DFT results

Compound; Space group; System; Theory; Density of electronic states g(E) within roughly 0.4 eV on either side of the Fermi level [states/eV per atom]
GaY6As2Se3; C2/m; neutral Ga self-interstitial, simulation box of 36 atoms; LDA; 0.344
ordered Hf0.5Ti0.5N; R3m; -; r²SCAN; 0.367
Zn3Pt4ScSr2; C222; Cu substitutional on Zn (5-fold site), site fraction 1/9; r²SCAN+D3(BJ); 0.414
Al2RhRu2Ta; P4mm; neutral Al vacancy defect (next to 5 Al, 4 Rh, 4 Ru and 1 Ta), simulation box of 48 atoms; GAM; 0.640